Calculated properties

Formula  Symmetry  Theory  Calculated Hubbard-I energy gap, not counting the 4f levels [eV]
EuTiO3Cl  C2/m  PBEsol  3.3
KNaEuNbO5  P4/nmm  PBEsol  3.2